{"formula": "CaPd₄Sb₃Sr₂", "sg": "P4̄m2, #115", "case": "(112) face, top layer Sb, then Pd", "xc": "r2SCAN", "change in distance of the outermost Sb atoms from the slab midplane on relaxation [Å]": 0.13}
{"formula": "WMo3", "sg": "Fm-3m", "case": "(110) surface, ending in WMo3 over WMo3", "xc": "r2SCAN", "E_surf [J/m^2]": 3.15}
{"formula": "sapphire (aluminium oxide)", "case": "vacant Al site, in the growth limit that most favours this defect", "xc": "r2SCAN with HSE06 band edges", "remark": "further charges may be stable", "midgap formation energy [eV]": 0.91}
{"formula": "scheelite-type scandium orthovanadate", "case": "vacant Sc site", "xc": "HSE06", "transition level (3-/-) above E_v [eV]": 1.43, "transition level (3-/-) below E_c [eV]": 2.55}
{"formula": "Cu₂GeHgS₃Se", "sg": "Cm, #8", "case": "H interstitial, in the growth limit that most favours this defect", "xc": "r2SCAN with HSE06 band edges", "midgap formation energy [eV]": 1.31}
{"formula": "GaO₆RhSr₃", "sg": "R3̄c, #167", "case": "(112̄0) face, top layer 2 Sr, then 2 O, from the bulk band edges", "xc": "HSE06", "electron affinity χ [eV]": -0.46}
{"formula": "half-Heusler ScNiSb", "sg": "F-43m", "case": "(100) surface, ending in ScSb over Ni, from the bulk band edges", "xc": "HSE06", "electron affinity χ [eV]": 3.32}
{"formula": "Cs₂I₄O₁₁", "sg": "P2₁/c, #14", "case": "Ca incorporated on the Cs sublattice, atomic position 4e: 0.12, 0.25, 0.06", "xc": "HSE06", "transition level (-/+) above E_v [eV]": 2.70, "transition level (-/+) below E_c [eV]": 1.63}
{"formula": "Cu₂HgIn₂S₅", "sg": "Cm, #8", "case": "antisite In on the Cu sublattice, 2a position (0, 0, 0), optimal growth conditions for forming this defect", "xc": "r2SCAN with HSE06 band edges", "remark": "further charges may be stable", "midgap formation energy [eV]": 0.47}
{"formula": "B₄Co₄Tb", "sg": "P4₂/nmc, #137", "case": "(100) face, top layer B, then a half-occupied layer of Co and TbCo₂B₂", "xc": "r2SCAN", "E_surf [J/m^2]": 2.84}
{"formula": "ordered Sn₀.₂₅Ge₀.₇₅O₂", "sg": "Immm, #71", "case": "Al incorporated on the Sn sublattice", "xc": "r2SCAN with HSE06 band edges", "remark": "further charges may be stable", "PL band width W(300 K) for electron capture by the 0 state [eV]": 0.69}
{"formula": "LaP₃Si", "sg": "P2₁/c, #14", "case": "O incorporated on the P sublattice, Wyckoff site 4e at 0.32, 0.71, 0.74, growth conditions giving the lowest defect formation energy", "xc": "r2SCAN with HSE06 band edges", "remark": "further charges may be stable", "defect formation energy of the +1 charge state for E_F at the valence band edge [eV]": 0.84, "defect formation energy of the -1 charge state for E_F at the valence band edge [eV]": 3.19}
{"formula": "monoclinic HfO2", "sg": "P21/c", "case": "In on Hf's site next to Si on Hf's site", "xc": "PBE0", "remark": "some electrons of In_Hf–Si_Hf(-2) may be the host's own; some electrons of In_Hf–Si_Hf(-3) may be the host's own", "triple acceptor level (3-/2-) above E_v [eV]": 5.69}
{"formula": "orthorhombic scandium(III) molybdate", "case": "Sc interstitial", "xc": "r2SCAN with HSE06 band edges", "remark": "further charges may be stable", "zero-phonon line for hole capture in charge state +2 [eV]": 3.38, "reorganization energy for hole capture by the q = +2 defect [eV]": 1.25, "mean phonon energy E_ph for capture of a hole by the +2 charge state [meV]": 80, "lower bound on the Huang–Rhys factor S for hole capture in charge state +2": 15.6, "classical NMP hole-capture barrier (initial charge state +2) [eV]": 0.90, "photoluminescence peak energy for radiative recombination of a valence-band hole with the defect in charge state +2 [eV]": 2.13}
{"formula": "D023 MnPd₃", "case": "isolated Sn solute atom", "xc": "r2SCAN", "remark": "it replaces Mn; with a chemical potential of -1.28 eV for the replaced atom", "enthalpy of dissolution of the solute from its elemental form [eV]": -1.77}
{"formula": "Sc2SeS2", "sg": "Immm", "case": "S vacancy", "xc": "r2SCAN with HSE06 band edges", "remark": "further charges may be stable", "number of unpaired electrons in the +2 charge state": 0.00, "number of unpaired electrons in the +1 charge state": 1, "number of unpaired electrons in the 0 charge state": 0.00}